WNb$_2$CN$_2$ (P$\bar{6}$m2, no. 187), (11$\bar{2}$0) face, 5.9 Å film by PBEsol → electronic DOS in a window of about ±0.2 eV centered on the Fermi energy 0.557 states/eV per atom
ScAuO3 (Cmmm), neutral Sc-on-Au antisite (site 1 of 2), 30-atom cell by HSE06 → calculated maximum gap around the Fermi energy 2.891 eV, calculated E<sub>LUMO</sub> − E<sub>HOMO</sub> 2.891 eV
orthorhombic Cs<sub>2</sub>PdS<sub>2</sub> (010) surface (Immm), film 7.4 angstroms in thickness by mTASK → ionization potential 2.9 eV
tetragonal Mg<sub>2</sub>CdHgTe<sub>4</sub> (I-4), neutral native Te interstitial, 32-site supercell, all Δμ = 0 relative to the elemental phases by r2SCAN → defect formation energy 1.7 eV